Calculated properties

| crystal | space group | functional | bulk modulus [GPa] |
|---|---|---|---|
| CuLaF6 | R-3m | DFT (r2SCAN) | 115 |